First-principles data

| Crystal | Theory | Remark | Result |
|---|---|---|---|
| loss of one H atom from adsorbed CH2NCH to the surface, forming CHNCH* and H*, on Si-terminated CoSi2(111) | r2SCAN+rVV10//rev-vdW-DF2 | the same calculation in rev-vdW-DF2 missed its lab check | activation barrier from the adsorbed reactant 0.52 eV |
| the gas-phase dissociative electron attachment e⁻ + GaH(OH)2 → Ga(OH)2⁻ + H | r2SCAN-D4//ωB97X-D3(BJ) | not checked against measurements | thermochemical threshold energy at 0 K 1.30 eV |